Formula & Symmetry & System & Method & Result \\
\hline
HfVW & Imma & - & r2SCAN & heat of formation -0.10 eV/atom \\
MgLaCaSbO$_6$ & Pc, no. 7 & no spin & r2SCAN & average volume per atom 12.3 Å3/atom \\